Calculated properties

* BiSc6O12 (R-3): r²SCAN (remark: the magnetic order is undecided) largest atom-resolved magnetic moment 0.10 Bohr magnetons, μ0M 0.05 T, modulus of the electron spin polarization P(EF) 87 %, magnetic energy difference ΔE = E_other − EFM (lowest-energy other order) 2 meV per magnetic atom